First-principles data

| crystal | symmetry | system | method | theoretical bandgap energy [eV] |
|---|---|---|---|---|
| orthorhombic LiCuGa₂S₄ | Aem2 | - | PBE+D3(BJ) | 1.23 |
| ordered Sn₀.₅Ge₀.₅S₀.₅Se₀.₅ | - | freestanding sheet, ε_biax = +2% in plane | DFT-LDA | 1.04 |
| tetragonal Ca₂TiSnO₆ | P4mm | - | HSEsol | 3.52 |
| TiHf₂S₄Se₂ | - | freestanding sheet | HSE | 1.15 |